{"formula": "Ti monomer on bare GaAs(110)", "xc": "r²SCAN+rVV10", "remark": "this method missed its lab check on metal adatoms; the adatom is metastable, as it's lower once it enters or rearranges the surface; it lies within the top layers, so is no ordinary adatom; functionals disagree on its spin", "E_ads (vs. isolated atom, negative = bound) [eV]": -3.694}